We ran r2SCAN on a hexagonal Ni3Sn(10-10) slab (4.5 Å film) and found that its density of electronic states g(E) within roughly 0.2 eV on either side of the Fermi level is 1.637 states/eV per atom. When a Hf6AlAs2(10-10) slab (P-62m) (12.5 Å film) is calculated with r2SCAN, the density of electronic states g(E) within roughly 0.2 eV on either side of the Fermi level is 0.801 states/eV per atom. We ran PBEsol on a La8Al2Ge(001) slab (C2/m) (13.4 Å film) and found that its density of electronic states g(E) within roughly 0.2 eV on either side of the Fermi level is 1.095 states/eV per atom. When a (100) film of TiNiSi2 (about 11 Å thick (on the ordered crystal's own axes), with Ta for the outermost Ti) is calculated with PBEsol, the density of electronic states g(E) within roughly 0.2 eV on either side of the Fermi level is 0.661 states/eV per atom. We ran SOGGA on a Ti3Nb2Ru5(110) slab (P4/mmm) (6.5 Å film) (remark: doubtful) and found that its density of electronic states g(E) within roughly 0.2 eV on either side of the Fermi level is 0.746 states/eV per atom. We ran PBEsol on a CaYZn4(100) slab (Immm) (6.6 Å film) and found that its density of electronic states g(E) within roughly 0.2 eV on either side of the Fermi level is 0.885 states/eV per atom. When an AgCu4(001) slab (P4/nmm) (17.1 Å film) is calculated with HSE12s, the density of electronic states g(E) within roughly 0.2 eV on either side of the Fermi level is 0.220 states/eV per atom. We ran PBEsol on a CrRh2Te4(001) slab (C2/m) (11.8 Å film) and found that its density of electronic states g(E) within roughly 0.2 eV on either side of the Fermi level is 0.783 states/eV per atom, its DOS spin polarization near EF is 3.73 % and its highest spin magnetic moment among all atomic sites is 2.632 μB.